Calculated properties

At the DFT-HSE06 level, a Cd$_{\mathrm{Ru}}$ center in RuSn$_2$ [I4/mcm] (1/8 substitution) (remark: doubtful: it includes the strain energy of another functional's geometry) shows an energy of substitution of 0.5 eV. According to PET-OMAD-S (machine-learned potential), an Y$_{\mathrm{Sc}}$ center (next to 4 Ga, 3 Pd and 1 Rh) in Sc$_4$RhPdGa$_2$ [R$\bar{3}$m] (1/16 substitution) has an energy of substitution of 0.3 eV. At the HSE06+D3(BJ) level, a Lu$_{\mathrm{Nb}}$ center (site 2 of 2) in niobium(IV) selenide [P6$_3$/mmc] (1/12 substitution) (remark: doubtful: it includes the strain energy of another functional's geometry) shows an energy of substitution of -0.4 eV. According to PET-OMat-S (machine-learned potential), a Ti$_{\mathrm{Hf}}$ center in HfCuSn [P4/nmm] (1/8 substitution) has an energy of substitution of 0.2 eV. At the rMS-RPBEl level, a P$_{\mathrm{O}}$ center (site 6 of 8) in V$_3$GaO$_8$ [P1] (1/24 substitution) (remark: doubtful: it includes the strain energy of another functional's geometry) shows an energy of substitution of 5.6 eV. At the DFT (LDA) level, a Si$_{\mathrm{Ga}}$ center in Sc$_{10}$Ga$_3$As$_3$ [P$\bar{6}$2m] (1/6 substitution) (remark: doubtful: it includes the strain energy of another functional's geometry) shows an energy of substitution of -0.6 eV. At the rMS-RPBEl level, Zn substituting for Cu in AuCuIn [I4mm] (1 in 9) (remark: doubtful: it includes the strain energy of another functional's geometry) shows an energy of substitution of -0.1 eV. According to OFR2, a Li$_{\mathrm{Mg}}$ center in BaMg$_2$Si$_2$ [I4/mmm] (1/10 substitution) (remark: doubtful: it includes the strain energy of another functional's geometry) has an energy of substitution of -0.1 eV. At the DFT-r2SCAN level, Sb substituting for Ga in beta-GaS [P63/mmc] (1 in 16) (remark: doubtful: it includes the strain energy of another functional's geometry) shows an energy of substitution of 2.8 eV. According to DFT-HSE06, a Se$_{\mathrm{Cl}}$ center (site 2 of 4) in silver monochloride [R3m] (1/16 substitution) (remark: doubtful: it includes the strain energy of another functional's geometry) has an energy of substitution of 2.5 eV. According to DFT-HSE06, a Sn$_{\mathrm{P}}$ center in BaSiP$_2$O$_8$ [C2/m] (1/8 substitution) has an energy of substitution of 7.8 eV. According to MS0, Mo substituting for V in BaHfV2O8 [P-3m1] (1 in 6) (remark: doubtful: it includes the strain energy of another functional's geometry) has an energy of substitution of 2.7 eV. At the DFT-r2SCAN level, an Au$_{\mathrm{Cd}}$ center (next to 2 S and 2 Se) in ordered Cd$_{0.75}$Zn$_{0.25}$S$_{0.75}$Se$_{0.25}$ [Amm2] (1/12 substitution) shows an energy of substitution of 2.2 eV. At the r²SCAN+D3(BJ)+SOC level, a Sc$_{\mathrm{Hf}}$ center in HfPtSi [Pnma] (1/8 substitution) (remark: doubtful: it includes the strain energy of another functional's geometry) shows an energy of substitution of -0.2 eV. At the DFT-r2SCAN level, a N$_{\mathrm{B}}$ center in GdRu$_3$B$_2$ [P6/mmm] (1/12 substitution) shows an energy of substitution of 1.0 eV. At the DFT-r2SCAN level, a Zn$_{\mathrm{Cu}}$ center in Cu$_2$NiAsS$_4$ [I$\bar{4}$2m] (1/8 substitution) shows an energy of substitution of -0.7 eV. According to r²SCAN+SOC, Hf substituting for Y in tetragonal YC2 [I4/mmm] (1 in 8) has an energy of substitution of 1.2 eV. According to DFT-HSE06, Au substituting for Ru (next to 6 Ru and 8 V) in V2Ru3Zn [P4/mmm] (1 in 12) has an energy of substitution of 1.7 eV. At the DFT-PBEsol level, a Nb$_{\mathrm{Ti}}$ center in BaSrTiSe$_4$ [P2$_1$/m] (1/4 substitution) shows an energy of substitution of 2.0 eV. At the DFT-HSE06 level, a Pb$_{\mathrm{Ge}}$ center in CaIrO3-type magnesium metagermanate (1/6 substitution) shows an energy of substitution of 3.8 eV. At the r²SCAN+D4 level, a Te$_{\mathrm{Br}}$ center in BaH$_5$O$_3$Br [P4/nmm] (1/4 substitution) shows an energy of substitution of 3.5 eV. At the DFT-r2SCAN level, a Pd$_{\mathrm{Pt}}$ center in Y$_4$Rh$_3$Pt [P4/mmm] (1/4 substitution) shows an energy of substitution of 0.7 eV. At the optB88-vdW level, Bi substituting for Si in YSi2 [P6/mmm] (1 in 16) (remark: doubtful: it includes the strain energy of another functional's geometry) shows an energy of substitution of 1.7 eV. At the r²SCAN+D3(BJ) level, an In$_{\mathrm{Sn}}$ center in ZnSnAsSb [I2$_1$2$_1$2$_1$] (1/8 substitution) shows an energy of substitution of -0.1 eV. At the DFT-r2SCAN level, a Hf$_{\mathrm{Zr}}$ center in ZrTi$_2$NiSi$_4$ [Pm] (1/4 substitution) shows an energy of substitution of 0.2 eV. At the SG4 level, a Pt$_{\mathrm{Pd}}$ center (next to 8 Ag and 4 Pd) in Pd$_4$Ag$_5$ [C2/m] (1/16 substitution) (remark: doubtful: it includes the strain energy of another functional's geometry) shows an energy of substitution of 0.2 eV. At the optPBE-vdW level, a Bi$_{\mathrm{As}}$ center (site 1 of 3) in Ca$_2$MnNi$_3$As$_4$ [C222] (1/12 substitution) (remark: doubtful: it includes the strain energy of another functional's geometry) shows an energy of substitution of 1.5 eV. At the MACE-MPA-0 (machine-learned potential) level, a Fe$_{\mathrm{Co}}$ center (next to 6 Al, 2 Co and 4 Ta) in Ta$_2$Co$_3$Al$_3$ [P$\bar{4}$m2] (1/12 substitution) shows an energy of substitution of 0.1 eV. According to DFT (LDA), a Zn$_{\mathrm{Ge}}$ center in β-molybdenum digermanide [I4/mmm] (1/18 substitution) (remark: doubtful: it includes the strain energy of another functional's geometry) has an energy of substitution of 0.4 eV. At the DFT-PBEsol level, In substituting for Ga in Mg5GaSn [P4/mmm] (1 in 8) shows an energy of substitution of 0.3 eV. At the PET-MAD-S 1.6 (machine-learned potential) level, Te substituting for Se in La5CSe4 [I4] (1 in 12) shows an energy of substitution of 1.1 eV. At the DFT-r2SCAN level, a Te$_{\mathrm{Ti}}$ center in titanium disulphide [I4$_1$/amd] (1/8 substitution) shows an energy of substitution of 4.8 eV.